Simulation summary

| Crystal | Symmetry | Theory | Maximum local moment m_max [μB] | J_s [T] | Absolute DOS spin polarization at E_F [%] |
|---|---|---|---|---|---|
| orthorhombic CsCr₂F₆ | Imma | r²SCAN | 2.90 | 0.57 | 100 |